{"formula": "Cu2InSb2", "sg": "P-3m1, no. 164", "xc": "DFT-PBEsol", "remark": "without LO-TO splitting", "highest Γ-point phonon frequency [cm-1]": 200}
{"formula": "RhTa", "sg": "P21/m, no. 11", "xc": "DFT-r2SCAN", "cell parameter a [Å]": 2.833, "cell parameter along the b axis [Å]": 4.584, "c-axis lattice parameter [Å]": 4.905, "density ρ [g cm⁻³]": 14.91, "average distance from each atom to its closest neighbor [Å]": 2.605, "conventional unit-cell parameter β [deg]": 96.89}
{"formula": "InN7Sc6", "sg": "I4/mmm, no. 139", "xc": "DFT-PBEsol", "bulk elastic modulus [GPa]": 207}
{"formula": "AgLaMo2O8", "sg": "I-4, no. 82", "case": "at 15 gigapascals", "xc": "DFT-PBEsol", "lowest zone-center optical phonon frequency (negative if imaginary) [cm-1]": 65.09, "one-third of the trace of the high-frequency dielectric tensor": 6.198, "mean long-wavelength refractive index": 2.490, "optical birefringence (extraordinary minus ordinary)": -0.081}